First-principles data

* rhombohedral Ti2Fe3Sb2 in R3m, (11-20) surface plane, 6.3 Å slab: HSE06 ionization energy 4.4 eV
* Ti4GaAlN2 in P-6m2, (11-20) surface, 4.5 Å film: HSE06 work function 3.6 eV
* monoclinic HfSe3 in P21/m, Cr at the Hf position, 1-in-8 replacement: r2SCAN+rVV10 calculated widest gap near the Fermi level 0.485 eV, calculated gap between filled and empty levels 0.485 eV; vs expt.: undoped HfSe3 (ZrSe3 type, P21/m): optical gap = 1.02 eV (diffuse reflectance spectroscopy)
* cubic Nb3Al2C in P4132, Pb at the Nb position, 1-in-24 replacement: HSE06 (remark: doubtful: it includes the strain energy of another functional's geometry) substitution energy 5.0 eV
* YIr2O6, (11-20) thin film, thickness t ≈ 10 Å (ordered-cell indices): MS-B86bl (remark: not the ground state) magnetic moment 0.0 μB per atom
* InAlSe3 in R3m: r2SCAN+D3(BJ) volume 25 Å³ per atom
* tetragonal Sc12TiAl3 in P4/mmm, Ta at the Sc position (site 1 of 5), 1-in-24 replacement: r2SCAN substitution energy 0.3 eV
* cubic BaSrCaFeO6 in F-43m: r2SCAN density of states within about 0.4 eV of the Fermi level 0.357 states/eV per atom, spin polarisation near the Fermi level -87.10 %, largest spin moment on one atom 2.395 μB
* HfTiV2O8 in Cmmm, (100) surface, 9.7 Å film: HSE06 (remark: doubtful: it includes the strain energy of another functional's geometry) surface energy 0.9 J/m²
* tetragonal TaP in I41md, Sc at the Ta position, 1-in-18 replacement: HSE06 (remark: doubtful: it includes the strain energy of another functional's geometry) substitution energy 0.3 eV
* tetragonal Cs2AgCl7 in I4/mmm, (010) surface plane, 3.8 Å slab: PBEsol electron affinity 5.8 eV
* trigonal NiAl in P3m1, (11-20) surface plane, 4.1 Å slab: LDA (remark: doubtful: it includes the strain energy of another functional's geometry) surface energy 2.0 J/m²
* chalcopyrite MgGeAs2, Si at the Ge position, 1-in-8 replacement: PBEsol substitution energy -0.2 eV
* Ta2CrS5Se in Cm, Bi substituting for Se, 1 in 4: vdW-DF-cx (remark: doubtful: it includes the strain energy of another functional's geometry) substitution energy 1.5 eV
* monoclinic Cd2ZnS2Se in Cm, neutral S vacancy (next to 4 Cd), periodic cell with 24 atoms: rev-vdW-DF2 calculated widest gap near the Fermi level 1.258 eV, calculated gap between filled and empty levels 1.258 eV
* SnSi3 in Pm, neutral Si vacancy (site 9 of 9), 24-atom cell, Si-rich: GAM (remark: doubtful: it includes the strain energy of another functional's geometry) formation energy 0.4 eV